* ordered Mg0.75Zn0.25O (space group R-3m), (11-20) face, 7.5 Å film: PBEsol average nearest-neighbour interatomic distance 2.034 angstrom, geometric slab thickness excluding atomic radii 5.925 angstrom, closest atom–atom distance 1.982 angstrom
* SrCo2P2 (space group I4/mmm), (101) face, 10.6 Å film: PBEsol average nearest-neighbour interatomic distance 2.331 angstrom, geometric slab thickness excluding atomic radii 9.585 angstrom, closest atom–atom distance 2.090 angstrom
* VOCl (space group Pmmn), sheet, 1 layer: PBE+D3(BJ) average nearest-neighbour interatomic distance 2.081 angstrom, out-of-plane distance between the outermost atoms 5.183 angstrom, a-axis lattice constant 3.323 angstrom, b-axis length 3.734 angstrom
* Li4AlTaO6 (space group Amm2), (010) face, 10.3 Å film: PBEsol average nearest-neighbour interatomic distance 1.857 angstrom, geometric slab thickness excluding atomic radii 9.096 angstrom, closest atom–atom distance 1.728 angstrom